{"compound": "CaY3Si8", "space_group": "P-4m2, No. 115", "system": "V(Si)^{×} center (site 1 of 4), 24-atom cell, from the pure elements", "method": "GGA-PBEsol", "remark": "doubtful", "E_f [eV]": -0.70}
{"compound": "HfTiNi2", "space_group": "R-3m", "system": "(11-20) surface, 4.1 Å film", "method": "HSE", "WF [eV]": 3.62}
{"compound": "HfSnO4", "space_group": "I-4m2", "system": "neutral Sn vacancy, 30-atom cell", "method": "PBEsol+SOC", "calculated largest gap near EF [eV]": 2.639, "calculated energy gap between occupied and unoccupied states [eV]": 0.333}
{"compound": "Ta2VO6", "space_group": "P4_2/mnm, No. 136", "system": "Mo(Ta) center, 1 in 8", "method": "mBEEF", "remark": "not the ground state", "calculated largest gap near EF [eV]": 0.437, "calculated energy gap between occupied and unoccupied states [eV]": 0.000}
{"compound": "Zn6Se5Te", "space_group": "P31m", "system": "(10-10) surface, 18.1 Å film", "method": "OFR2", "E_vac − E_CBM [eV]": 3.84}
{"compound": "ordered Hf2.5Ti0.5Si2", "space_group": "P4/m, No. 83", "method": "SOGGA", "volume [Å^3/atom]": 17.1}
{"compound": "MnCoPtGa", "system": "(110)-oriented film, about 8 Å thick, with Ir for the outermost Co", "method": "GGA-PBEsol", "net magnetization [Bohr magnetons per atom]": 1.08}
{"compound": "InGa3P4", "space_group": "Pm-3m", "method": "r²SCAN", "density ρ [g/cm3]": 5.200, "average nearest-neighbour interatomic distance [angstrom]": 2.615, "a-axis length [angstrom]": 5.229, "mean separation ⟨d⟩ between indium and its 6 closest neighbors [angstrom]": 2.615, "mean separation ⟨d⟩ between gallium and its 6 closest neighbors [angstrom]": 2.615}